HSE06 run on monoclinic gallium sesquioxide, V_{Ga}-Mg_{Ga} pair, on two Ga sites with 4 and 6 O neighbours (mean bond lengths 1.84 and 2.00 Å, respectively), total moment 1 μB at q = +1 and 2 μB at q = 0, metastable geometry at q = +1 and 0 (remark: the same atoms are lower as another defect; may be a broken-symmetry spin state; one charge is never the lowest (negative U); the pair isn't bound at some charges; the carrier changes its orbital on the way; the host also self-traps holes; from an extrapolated curve; such barriers missed their lab check, and real ones can be far lower) finished: classical hole trapping barrier from configuration-coordinate potential energy curves, defect charge 0 before capture = 0.00 eV
PBEsol run on θ-Al2O3 (space group C2/m), Sb migration by the interstitial mechanism, path: the lowest for long-range travel along one line, charge -1 (remark: not checked against measurements) finished: activation energy for migration = 0.37 eV, migration volume ΔVm = ∂Em/∂P = 3.1 Å³, strain derivative of the migration barrier for biaxial strain in the (001) plane (tensile positive) = -25 meV/%, strain derivative of the migration barrier for uniaxial stress along [100] (tensile strain positive) = 3 meV/%
r2SCAN+rVV10 run on hydroxylated (-111) surface of monoclinic HfO2 with 2.3 terminal OH/nm² and 2.3 bridging OH/nm², band of the Hf-O stretch of OH bonded to two Hf (mixed with the antisymmetric W-F stretch of F bonded to Hf and W; antisymmetric Hf-O stretch of O bonded to three Hf and W; the lower in wavenumber of 2 such; one mode per cell) at the reacting site after the step O-H* + WF6 → O-WF5* + HF, supercell cross-section 1.3 nm² (remark: other bonds also changed, which the equation doesn't show; the product may have lower forms) finished: mean length of the bonds involved in the stretch = 2.151 Å, interatomic force constant along the bond axis, from the Cartesian Hessian = 5.0 eV/Å²
PBEsol on HSE06 geometries run on zinc-blende GaP (space group F-43m), Cu on Ga's site, charge -1, spin 1/2, about C1 symmetry, nucleus: Ga with 4 P at 2.36 to 2.38 Å, 3.75 Å from the atom with the most spin, mean of 2 alike (remark: the isotropic part lacks core polarization) finished: A_iso(⁶⁹Ga) = 24.9 MHz, dipolar hyperfine coupling T(⁶⁹Ga) (A∥ = A_iso + 2T) = 5.66 MHz
r2SCAN+rVV10 run on one Cd atom on unsupported monolayer hexagonal BN containing a Stone-Wales defect, at the saddle point for penetration through the sheet (remark: the atom heals the defect) finished: vertical displacement from the sheet midplane, upward positive = 0.36 Å, Bader charge of Cd = 1.07 e, Hirshfeld atomic spin moment, Cd = 0.00 μ_B, total spin moment of the cell = 0.0 μ_B, shortest Cd-N distance = 2.01 Å, shortest Cd-B distance = 2.31 Å
RPBE run on Ga diffusion along the coincidence interface of Cu(111) with N-terminated TiN(111), matched at 4:3 surface cells, rotated by 30°, TiN strained by -2.4% and -2.4% (remark: the same calculation in r2SCAN missed its lab check; an idealized interface) finished: ΔE_sub of Ga relative to the most stable Ga state there = 0.00 eV, energy of the Ga_Cu–V_Cu pair relative to the most stable Ga state there = 0.05 eV
r2SCAN run on AlAs (F-43m) with O replacing 3.12% of the As atoms (6.8×10²⁰ cm⁻³), ordered doping, neutral 3m-symmetry centers, lattice parameters constrained to undoped r2SCAN values, excluding spin-orbit coupling (remark: not checked against measurements) finished: energy shift of the top of the valence band on doping, with the cores of the host atoms lined up = -0.029 eV, spectral weight retained by the valence band edge = 89 %, O share of the VB edge = 0.6 %, VBM spin splitting (minority − majority) = 0.012 eV, EC(doped) − EC(undoped) with the host cores aligned = 0.057 eV, unfolded spectral weight of the conduction band minimum = 89 %
r2SCAN on HSE06 geometries run on cubic diamond (carbon), point defect Mo_{C}, charge +1, spin 1/2, about C2v symmetry, nucleus: Mo with 12 C at 1.85 to 2.57 Å, part of the defect and with the most spin (remark: not checked against measurements) finished: CQ(⁹⁵Mo) = -4.95 MHz
r2SCAN with semicore states run on amorphous oxide of Ga and Zn in the atomic ratio 1:2, O atom (bonded to 1 Ga and 2 Zn at 1.81 to 1.91 Å), defect-free, melt-quenched sample 5 (remark: such values missed their lab check; a learned potential made the glass) finished: ¹⁷O NMR quadrupolar coupling parameter C_Q = 4.63 MHz
optB88-vdW//rev-vdW-DF2 run on the reaction Si2H6* + Cl* → SiH3SiH2* + HCl* on Si/Ti-terminated Ti5Si3(0001) (remark: not checked against measurements; the program warned about an electronic state) finished: reaction energy for separately adsorbed reactants and products = 2.30 eV
LDA run on polar orthorhombic (Pca21) HfO2 with Eu on 18.8% of the cation sites and compensating vacancies on 4.69% of the O sites, stress-free, one quasi-random Hf26Eu6O61 cell (remark: the polar phase is strongly distorted; a more distorted form of the stress-free polar phase is lower) finished: mean static k value at fixed strain = 24.4, ε11^S (static, a = long axis) = 21.1, εb at fixed strain (static) = 23.3, static dielectric tensor component ε33 at fixed strain, with 3 along the polar axis c = 28.7
r2SCAN + Landauer transport run on Zn at the Σ5 (001) twist grain boundary in fcc Rh, substituting for Rh, 1.38 solute atoms per nm² (remark: this method missed its lab check on pure metals' clean boundaries; may not be converged) finished: increase in resistance-area product over the clean boundary = 0.038 fΩ m², specific resistance = 0.436 fΩ m², 1 − T̄ (T̄ = mean electron transmission probability) = 51.0 %, area-normalised Landauer conductance, G/A = 1.168 ×10¹⁵ S/m²
r2SCAN+rVV10 run on pristine MgO(100), C atom (in C4F5; bonded to 2 C and F; C-C 1.33 to 1.40 Å, C-F 1.44 Å) of reacted hexafluorobutadiene (split into C4F5 (on Mg and O) and F (on Mg)), adsorbate coverage of 0.71 per nm² (remark: other products may be lower) finished: height h above the top non-H atom of the adsorbate-free slab = 3.2 Å
LAK on r2SCAN geometries run on amorphous In-Zn oxide (In:Zn = 1:3), O atom (neighbours Zn at 2.00 Å (which has 4 O), Zn at 2.00 Å (4 O), Zn at 2.09 Å (4 O), In at 2.16 Å (5 O); 3.21 Å from the defect) at an O vacancy (charge 0; the missing O was bonded to 2 In and 2 Zn; nearest metals In at 1.5 Å, In at 2.0 Å, Zn at 2.5 Å, Zn at 2.9 Å and Zn at 3.0 Å) (remark: such values missed their lab check; a learned potential made the glass; includes a lasting rearrangement of the glass) finished: ¹⁷O NMR quadrupolar coupling parameter C_Q = 2.49 MHz, EFG asymmetry parameter η = 0.10
r2SCAN run on Ni at a Σ = 11 (332)[1-10] symmetric tilt GB in body-centred cubic Mo, 1 solute atom per 0.93 nm² (remark: only its sign was checked against measurements) finished: Rice-Wang strengthening energy per solute atom (positive = strengthening, negative = embrittling), solute in its most stable site on either fracture surface = 0.23 eV, ΔW_sep per unit area with the solute on its preferred fracture surface, at the most stable site = 0.04 J/m²
HSE06-D3//r2SCAN+rVV10 run on BCl3/β-Si3N4(10-10) (clean surface), associative (non-dissociative) adsorption at 0.76 nm⁻² (remark: not checked against measurements; at best metastable, as a reacted form is lower in r2SCAN+rVV10; a bond of the surface opens) finished: electronic adsorption energy ΔE_ads, exothermic negative = -1.32 eV
HSE06 run on disilicon dinitride oxide (space group Cmc2_1), point defect Ni_{Si}, charge +1, spin 5/2, about C1 symmetry, nucleus: Ni with 1 O at 1.75 Å and 3 N at 1.85 to 1.89 Å, part of the defect and with the most spin (remark: not checked against measurements; the sign means little, as η is near 1) finished: nickel-61 quadrupolar coupling constant CQ = -15.3 MHz, EFG asymmetry parameter η = 0.96
PBEsol on HSE06 geometries run on wurtzite GaN (space group P63mc), As on N's site next to Mn on Ga's site, charge +1, spin 3/2, about Cs symmetry, nucleus: As with 1 Mn at 2.28 Å and 3 Ga at 2.30 to 2.31 Å, part of the defect, 2.28 Å from the atom with the most spin (remark: the isotropic part lacks core polarization; in a test radical the isotropic part was over 25% off the all-electron value) finished: A_iso(⁷⁵As) = -25.2 MHz, b(⁷⁵As) (anisotropic hf term, A∥ = a + 2b) = -14.4 MHz
PBEsol run on Si0.5Ge0.5(100)-(2×1) at 1 ML H coverage (one H on each dimer atom), band of the Ge-H stretch of GeH bonded to Ge and two Si (one mode per cell) at the reacting site before the step Si-H* + Hf(NEtMe)4 → Si-Hf(NEtMe)3* + HNEtMe, supercell cross-section 1.2 nm² (remark: not checked against measurements; one random arrangement of the alloy; rough, from few k-points) finished: sum of the two in-plane components of the infrared intensity per cell = 25 km/mol
r2SCAN run on amorphous In-Ga-Zn-O (In:Ga:Zn = 5:1:3), O atom (bonded to 2 In and 2 Zn; to 1 In and 2 Zn without the defect; 3.80 Å from the defect) at an O vacancy holding one H (charge -1; as H on metal; the missing O was bonded to 4 In; nearest metals In at 1.7 Å, In at 1.8 Å, In at 2.2 Å, In at 2.4 Å and Zn at 3.2 Å) (remark: such values missed their lab check; a learned potential made the glass; it may ionize in a larger cell; metals trap two of the electrons, and in HSE06 such forms are almost never as stable as charge +1) finished: ¹⁷O NMR quadrupolar coupling parameter C_Q = -1.33 MHz, EFG asymmetry parameter η = 0.84
r2SCAN run on SiO2 (space group P41212), α-cristobalite structure, in tension along [001], other stresses relaxed (remark: past the first instability in r2SCAN) finished: true stress at 5% elongation = 2.20 GPa, true stress at 7.5% elongation = 3.34 GPa, true stress at 10% elongation = 4.42 GPa, true stress at 12.5% elongation = 5.60 GPa, true stress at 15% elongation = 7.52 GPa, true stress at 15.6% elongation = 8.18 GPa
PBEsol on r2SCAN geometries run on bare In0.5Ga0.5As(110) surface, recoil ejection of In from the surface, In sitting 0.71 Å below the top atom, 3-fold coordinated to substrate As, kicked straight out along the normal, lateral cell area 1.46 nm², 0 K (remark: not checked against measurements) finished: ΔE for removal of neutral In to infinity (all atoms frozen) = 5.65 eV
transition-state theory on RPBE//r2SCAN+rVV10 run on otherwise hydrogen-terminated Si(110) surface, reaction SnH3* + H* → SnH2* + H2(g) (elimination from an adsorbed fragment; the group's H leaves with the other site's H) at two bonded surface atoms (Si-SnH3 and Si-H), slab area 1.25 nm² per cell (remark: not checked against measurements) finished: log10 of the barrier-crossing rate constant (k in s⁻¹) at 400 °C = 0.1, log10 of the barrier-crossing rate constant (k in s⁻¹) at 600 °C = 3.2, log10 of the barrier-crossing rate constant (k in s⁻¹) at 800 °C = 5.1, log10 of the barrier-crossing rate constant (k in s⁻¹) at 1000 °C = 6.4
r2SCAN run on B-for-Ta substitution in amorphous Ta39Al14N47, averaged over sites (remark: not checked against measurements; a learned potential made the glass; some hops don't start from their lowest state; sites were chosen for an easy hop of the host's atom) finished: ΔE‡ for the hop into a neighboring Ta vacancy = 0.78 eV